DFT results

When a dilute solid solution of selenium in face-centered cubic Ir is calculated with r²SCAN (remark: it replaces Ir), the solution energy relative to the elemental solute is 2.77 eV, the solution energy E$_{sol}$ at solute saturation is 3.40 eV, the solute relaxation volume is 3.0 Å³ per solute atom and the maximum binding energy between the solute and a neighbouring vacancy is 0.80 eV.

We ran r²SCAN on a dilute solid solution of copper in silver subfluoride (Ag$_2$F) (remark: it replaces Ag; with a chemical potential of -0.2 eV for the replaced atom) and found that its solution energy relative to the elemental solute is 0.18 eV.